First-principles data

At the r2SCAN+U level, FeAl(BO3)2 [R-3, No. 148] shows an O quadrupolar coupling constant CQ (absolute value) of 4.80 MHz and an O NQR frequency ν_NQR (highest line) of 1.40 MHz.

At the r2SCAN meta-GGA level, La3Mg3AuTl2 [P-62m, No. 189] shows a Mg quadrupolar coupling constant CQ (absolute value) of 0.838 MHz, a Mg NQR frequency ν_NQR (highest line) of 0.250 MHz, a principal component of the electric field gradient at the thallium site of -23.3 ×10²¹ V/m² and an EFG asymmetry (Tl) of 0.00.

According to r2SCAN meta-GGA, Zr2TiAuO [P4/mmm, No. 123] has a Ti quadrupolar coupling constant CQ (absolute value) of 13.9 MHz, a Ti NQR frequency ν_NQR (highest line) of 2.87 MHz, a principal component of the electric field gradient at the oxygen site of -0.89 ×10²¹ V/m², an EFG asymmetry (O) of 0.77, an O quadrupolar coupling constant CQ (absolute value) of 0.550 MHz and an O NQR frequency ν_NQR (highest line) of 0.151 MHz.

At the r2SCAN meta-GGA level, NaAl(CO3)(OH)2 [Imma, No. 74] shows an Al quadrupolar coupling constant CQ (absolute value) of 6.25 MHz, an Al NQR frequency ν_NQR (highest line) of 1.83 MHz, a principal component of the electric field gradient at the hydrogen site of 3.41 ×10²¹ V/m², an EFG asymmetry (H) of 0.02, a H quadrupolar coupling constant CQ (absolute value) of 0.235 MHz and a H NQR frequency ν_NQR (highest line) of 0.178 MHz.

According to r2SCAN meta-GGA, Li2Sc(HPO4)(PO4) [P2_1, No. 4] has a H quadrupolar coupling constant CQ (absolute value) of 0.119 MHz and a H NQR frequency ν_NQR (highest line) of 0.094 MHz.

At the r2SCAN+rVV10 level, CsAlBr4 [Pnma, No. 62] shows an Al quadrupolar coupling constant CQ (absolute value) of 1.16 MHz and an Al NQR frequency ν_NQR (highest line) of 0.326 MHz.

At the r2SCAN+U level, RbCuInF6 [Imma, No. 74] shows a Cu quadrupolar coupling constant CQ (absolute value) of 152 MHz, a Cu NQR frequency ν_NQR (highest line) of 75.9 MHz, a principal component of the electric field gradient at the indium site of -6.24 ×10²¹ V/m², an EFG asymmetry (In) of 0.97, an In quadrupolar coupling constant CQ (absolute value) of 117 MHz and an In NQR frequency ν_NQR (highest line) of 17.9 MHz.

According to r2SCAN meta-GGA, TiNi2Pd6 [C2/m, No. 12] has a Ni quadrupolar coupling constant CQ (absolute value) of 7.19 MHz and a Ni NQR frequency ν_NQR (highest line) of 3.60 MHz.

According to r2SCAN meta-GGA, CaMgIn4S8 [R3m, No. 160] has a Mg quadrupolar coupling constant CQ (absolute value) of 0.672 MHz and a Mg NQR frequency ν_NQR (highest line) of 0.202 MHz.

According to r2SCAN+U, ScTiO3 [R-3, No. 148] has a Ti quadrupolar coupling constant CQ (absolute value) of 41.7 MHz, a Ti NQR frequency ν_NQR (highest line) of 8.94 MHz, a principal component of the electric field gradient at the oxygen site of -2.02 ×10²¹ V/m², an EFG asymmetry (O) of 0.15, an O quadrupolar coupling constant CQ (absolute value) of 1.25 MHz and an O NQR frequency ν_NQR (highest line) of 0.374 MHz.

According to r2SCAN meta-GGA, BiCuPtS3 [P212121] has a Cu quadrupolar coupling constant CQ (absolute value) of 10.3 MHz and a Cu NQR frequency ν_NQR (highest line) of 5.15 MHz.

According to r2SCAN+rVV10, BaPt2BiSb [P21/m] has a Bi quadrupolar coupling constant CQ (absolute value) of 130 MHz, a Bi NQR frequency ν_NQR (highest line) of 21.6 MHz, a principal component of the electric field gradient at the antimony site of -17.9 ×10²¹ V/m², an EFG asymmetry (Sb) of 0.36, a Sb quadrupolar coupling constant CQ (absolute value) of 235 MHz and a Sb NQR frequency ν_NQR (highest line) of 68.7 MHz.

At the r2SCAN meta-GGA level, SrLaRh2In4 [Amm2] shows a La quadrupolar coupling constant CQ (absolute value) of 32.4 MHz and a La NQR frequency ν_NQR (highest line) of 6.84 MHz.

At the r2SCAN meta-GGA level, LaRuP2 [P2_1/m, No. 11] shows a Ru quadrupolar coupling constant CQ (absolute value) of 49.5 MHz and a Ru NQR frequency ν_NQR (highest line) of 14.8 MHz.

According to r2SCAN meta-GGA, NaCaBiO3 [C2/c, No. 15] has a Ca quadrupolar coupling constant CQ (absolute value) of 1.95 MHz, a Ca NQR frequency ν_NQR (highest line) of 0.413 MHz, a principal component of the electric field gradient at the bismuth site of -6.99 ×10²¹ V/m², an EFG asymmetry (Bi) of 0.06, a Bi quadrupolar coupling constant CQ (absolute value) of 71.3 MHz and a Bi NQR frequency ν_NQR (highest line) of 11.9 MHz.

At the r2SCAN meta-GGA level, CaYbGe2N4 [I-4, No. 82] shows a N quadrupolar coupling constant CQ (absolute value) of 2.06 MHz and a N NQR frequency ν_NQR (highest line) of 1.71 MHz.

According to r2SCAN+rVV10, Ba2Sr4Sb3O2 [I4/mmm, No. 139] has a Sr quadrupolar coupling constant CQ (absolute value) of 57.9 MHz, a Sr NQR frequency ν_NQR (highest line) of 9.60 MHz, a principal component of the electric field gradient at the oxygen site of -0.82 ×10²¹ V/m², an EFG asymmetry (O) of 0.00, an O quadrupolar coupling constant CQ (absolute value) of 0.508 MHz and an O NQR frequency ν_NQR (highest line) of 0.152 MHz.

At the r2SCAN meta-GGA level, ScAuGe [P6_3mc, No. 186] shows a Ge quadrupolar coupling constant CQ (absolute value) of 27.7 MHz and a Ge NQR frequency ν_NQR (highest line) of 4.61 MHz.

According to r2SCAN+rVV10, Y8GaGe3Te4 [R-3m, No. 166] has a Ge quadrupolar coupling constant CQ (absolute value) of 12.9 MHz and a Ge NQR frequency ν_NQR (highest line) of 2.11 MHz.

According to r2SCAN+rVV10, CsBS2 [R-3c] has a B quadrupolar coupling constant CQ (absolute value) of 2.30 MHz and a B NQR frequency ν_NQR (highest line) of 1.18 MHz.

At the r2SCAN meta-GGA level, ScTiRh6 [P4/mmm, No. 123] shows a Ti quadrupolar coupling constant CQ (absolute value) of 0.457 MHz and a Ti NQR frequency ν_NQR (highest line) of 0.098 MHz.

According to r2SCAN meta-GGA, MnSiON [Pca21] has a N quadrupolar coupling constant CQ (absolute value) of 1.24 MHz and a N NQR frequency ν_NQR (highest line) of 1.06 MHz.

At the r2SCAN+rVV10 level, HgGaAlSe2S2 [C2] shows an Al quadrupolar coupling constant CQ (absolute value) of 2.56 MHz, an Al NQR frequency ν_NQR (highest line) of 0.681 MHz, a principal component of the electric field gradient at the selenium site of -15.5 ×10²¹ V/m², an EFG asymmetry (Se) of 0.59, a principal component of the electric field gradient at the sulfur site of -8.24 ×10²¹ V/m² and an EFG asymmetry (S) of 0.52.

At the r2SCAN meta-GGA level, Li3Sc3TiSe8 [R-3m, No. 166] shows a Sc quadrupolar coupling constant CQ (absolute value) of 1.74 MHz, a Sc NQR frequency ν_NQR (highest line) of 0.371 MHz, a principal component of the electric field gradient at the titanium site of -0.61 ×10²¹ V/m², an EFG asymmetry (Ti) of 0.00, a Ti quadrupolar coupling constant CQ (absolute value) of 3.65 MHz and a Ti NQR frequency ν_NQR (highest line) of 0.782 MHz.

According to r2SCAN meta-GGA, BaCu3Zn [P21/m] has a Zn quadrupolar coupling constant CQ (absolute value) of 16.0 MHz and a Zn NQR frequency ν_NQR (highest line) of 4.56 MHz.

According to r2SCAN meta-GGA, RbRhIO6 [P312, No. 149] has an O quadrupolar coupling constant CQ (absolute value) of 8.33 MHz and an O NQR frequency ν_NQR (highest line) of 2.22 MHz.

At the r2SCAN meta-GGA level, Ba2PdPtO6 [P-3m1, No. 164] shows an O quadrupolar coupling constant CQ (absolute value) of 8.37 MHz and an O NQR frequency ν_NQR (highest line) of 2.50 MHz.

At the r2SCAN+U level, ZrMoO4 [I4_1/amd, No. 141] shows a Mo quadrupolar coupling constant CQ (absolute value) of 0.904 MHz, a Mo NQR frequency ν_NQR (highest line) of 0.271 MHz, a principal component of the electric field gradient at the oxygen site of -3.31 ×10²¹ V/m², an EFG asymmetry (O) of 0.96, an O quadrupolar coupling constant CQ (absolute value) of 2.05 MHz and an O NQR frequency ν_NQR (highest line) of 0.546 MHz.

At the r2SCAN meta-GGA level, NaCaPO4 [Cmcm, No. 63] shows a Ca quadrupolar coupling constant CQ (absolute value) of 1.95 MHz, a Ca NQR frequency ν_NQR (highest line) of 0.392 MHz, a principal component of the electric field gradient at the phosphorus site of -1.36 ×10²¹ V/m² and an EFG asymmetry (P) of 0.85.

According to r2SCAN meta-GGA, CaLaIn2 [P4/mmm, No. 123] has a La quadrupolar coupling constant CQ (absolute value) of 33.4 MHz, a La NQR frequency ν_NQR (highest line) of 7.16 MHz, a principal component of the electric field gradient at the indium site of 4.36 ×10²¹ V/m², an EFG asymmetry (In) of 0.17, an In quadrupolar coupling constant CQ (absolute value) of 81.3 MHz and an In NQR frequency ν_NQR (highest line) of 13.5 MHz.

At the r2SCAN+rVV10 level, Cs2RbBiCl6 [P2_1/c, No. 14] shows a Rb quadrupolar coupling constant CQ (absolute value) of 4.63 MHz, a Rb NQR frequency ν_NQR (highest line) of 2.40 MHz, a principal component of the electric field gradient at the bismuth site of 1.88 ×10²¹ V/m², an EFG asymmetry (Bi) of 0.83, a Bi quadrupolar coupling constant CQ (absolute value) of 19.2 MHz and a Bi NQR frequency ν_NQR (highest line) of 3.01 MHz.

At the r2SCAN meta-GGA level, Sc5Ga2Bi2 [Cmce, No. 64] shows a Bi quadrupolar coupling constant CQ (absolute value) of 53.5 MHz and a Bi NQR frequency ν_NQR (highest line) of 8.55 MHz.